Formula, Case, Theory, Shortest nonbonded H···Ga distance between adsorbate H and surface Ga [Å], Maximum change in Ru–C bond length upon adsorption [Å], Maximum change in C–H bond length upon adsorption [Å], Largest C-C bond length change upon adsorption [Å]
Ru(EtCp)2 adsorbed on bare GaAs(110), "coverage 0.74 per nm², intact", r2SCAN+rVV10, 2.35, 0.013, 0.013, 0.011